Calculated properties

Task: estimate the r2SCAN+U, with PBEsol+U's ε∞ result for Pr2CuFeO6 [P21/c].
Answer: εs 37.4

Task: estimate the HSEsol result for CuAu-ordered GaAlAs2 [P-4m2].
Answer: εs 11.3

Task: estimate the DFT (r2SCAN) result for LiNbO3-type LiTaO3.
Answer: εs 37.4
When LiTaO3 (R3c) is measured, the static permittivity is 44 (single crystal, 298 K, at 1 kHz, unclamped, thinned pyroelectric sensor chips, approximate mean, capacitance bridge).

Task: estimate the r2SCAN+rVV10 result for Bi3SbTe6 [R3m].
Answer: εs 92.6

Task: estimate the DFT (r2SCAN) result for SrZn2O3 [Cmc21].
Answer: εs 9.7

Task: estimate the HSEsol result for Zn3PBr2Cl [Pm].
Answer: εs 7.6

Task: estimate the hybrid DFT (HSE06) result for Ba3SiO5 [I4/mcm].
Answer: εs 28.0

Task: estimate the DFT (r2SCAN) result for Er3GaS6 [Cmc21].
Answer: εs 12.8

Task: estimate the DFT (r2SCAN) result for RbCu3O2 [P-3m1].
Answer: εs 9.1

Task: estimate the B3LYP result for Mg2CdTeSe2 [Cmc21].
Answer: εs 8.3

Task: estimate the PBE0 result for Sr2Hf3O8 [C2/m].
Answer: εs 13.7

Task: estimate the PBE0 result for X2-Sc2SiO5 [C2/c].
Answer: εs 13.1

Task: estimate the r2SCAN+U, with HSE06's ε∞ result for LiV2O5 [Pmn21].
Answer: εs 11.7

Task: estimate the HSEsol result for Cs2ZnTiS4 [Fddd].
Answer: εs 7.3

Task: estimate the r2SCANh result for MgBe2As2 [P-3m1].
Answer: εs 17.5

Task: estimate the r2SCAN, with HSE06's ε∞ result for SrLaMnNbO6 [Pc].
Answer: εs 32.8

Task: estimate the r2SCAN+rVV10 result for ScGaO3 [P63cm].
Answer: εs 14.4

Task: estimate the hybrid DFT (HSE06) result for Ga2Si2O7 [P-1].
Answer: εs 8.0

Task: estimate the DFT (r2SCAN) result for wurtzite-derived Zn3MoN4.
Answer: εs 14.0

Task: estimate the DFT (r2SCAN) result for Bi24O33(PO4)2 [P222].
Answer: εs 46.1

Task: estimate the B3LYP result for Zn3BeS4 [I-42m].
Answer: εs 8.6

Q: What does r2SCAN+U, with HSE06's ε∞ give for ScV2O6 [Cm]?
A: The εs is 29.4.

Q: What does r2SCAN+U, with HSE06's ε∞ give for ilmenite-type NiTiO3?
A: The εs is 18.1.
In experiments on NiTiO3 (R-3), the static permittivity is 18 (ceramic).

Q: What does HSEsol give for GaAl3As4 [P-43m]?
A: The εs is 10.7.